PbS [P2₁/m, no. 11] by r²SCAN+rVV10 shifted to the HSE06 gap -> long-wavelength index of refraction 3.00, optical dielectric constant 9.03, real part of the complex refractive index at 589 nm 3.48, birefringence Δn at long wavelengths 0.219, double refraction for 589 nm light 0.338, direct absorption edge (α = 1 μm⁻¹) 1.53 eV; vs lab value: PbS (NaCl type, Fm-3m): electronic permittivity = 18.5; PbS (galena, Fm-3m): refractive index = 4.3 (at 589 nm)
Pd₃Ga₂S₂ [R-3m, no. 166] by r²SCAN -> average imaginary part of the interband relative permittivity (800–2500 nm) 34
ordered HgI₀.₅Br₁.₅ [Pmm2, no. 25] by r²SCAN + SOC -> r2SCAN E_g w/ SOC 1.17 eV
La₂ZnCrO₆ [P-1, no. 2] by r²SCAN+U -> K/μ 2.94, longitudinal elastic wave velocity (v_l) 6.02 km/s, speed of sound (transverse waves) 2.91 km/s, average sound velocity 3.27 km/s, Debye temperature θ_D 427 K, minimum lattice thermal conductivity 1.3 W/(m·K)
Mg₄PdGa₃ [P4/mmm, no. 123] by r²SCAN -> unscreened Drude plasma frequency ħω_p 7.64 eV, minimum unscreened ħω_p over polarizations 7.40 eV, lowest plasmon frequency 12.94 eV, −Re(ε)/Im(ε) at a wavelength of 633 nm 2.0, absorptance averaged over the solar spectrum in the opaque limit 16 %, luminous transmittance of a 10 nm thick film 28 %
Ba3Ag2Sb4 [C2/m] by r²SCAN+rVV10 -> C44 15.9 GPa, C55 18.2 GPa, C66 18.6 GPa, C15 0.2 GPa, C25 -14.1 GPa, C35 -3.9 GPa
C₈H₂₀Cl₄MoO₂ [P2₁/c, no. 14] by r²SCAN+rVV10 -> m*_DOS (electrons) 6.2 mₑ, electron effective density of states (Nc) at 300 K 3.9e+20 per cm³, energy distance to the next-lowest conduction band with the same spin orientation 0.00 eV, separation between the spin-up and spin-down conduction band minima 0.88 eV, m_dh* 15 mₑ, effective density of states at the valence band edge at 300 K 1.4e+21 per cm³
Li₄MnNbW₂O₁₂ [P1, no. 1] by r²SCAN+U -> effective mass of electrons 0.76 mₑ